Simulation summary

| compound | space group | system | method | remark | result |
|---|---|---|---|---|---|
| InGaZnO4 | P2/m | F on O's site next to interstitial F, an ordered alloy | hybrid DFT (HSE06) | shallow levels aren't counted | highest thermodynamically stable charge state 2 e; most negative stable charge state 0 e |
| ferroelectric orthorhombic hafnium oxide | - | complex of Zr at the Hf position and a missing O atom | hybrid DFT (HSE06) | shallow levels aren't counted | highest thermodynamically stable charge state 2 e; most negative stable charge state -2 e |
| silicon | - | complex of Al on a lattice site and an interstitial Fe atom | hybrid DFT (HSE06) | shallow levels aren't counted | highest thermodynamically stable charge state 1 e; most negative stable charge state 0 e |
| m-zirconia | - | complex of Al at the Zr position and Mg at the Zr position | hybrid DFT (HSE06) | the host may rearrange around Al_Zr–Mg_Zr(+2); shallow levels aren't counted | highest thermodynamically stable charge state 2 e |
| 4H-silicon carbide | - | complex of Ge at the Si position and a missing Si atom | hybrid DFT (HSE06) | Ge_Si–v_Si(0) can rearrange into a lower defect; Ge_Si–v_Si can rearrange into a lower defect; shallow levels aren't counted | highest thermodynamically stable charge state 0 e |
| gallium nitride | - | complex of a missing N atom and an interstitial H atom | hybrid DFT (HSE06) | the atom fills the vacancy; shallow levels aren't counted | highest thermodynamically stable charge state 2 e |
| zinc oxide | - | missing Zn atom | hybrid DFT (HSE06) | shallow levels aren't counted | highest thermodynamically stable charge state 1 e; most negative stable charge state -2 e |
| beta-Ga2O3 | C2/m | F on O's site next to Ti on Ga's site | hybrid DFT (HSE06) | shallow levels aren't counted | highest thermodynamically stable charge state 2 e; most negative stable charge state 1 e |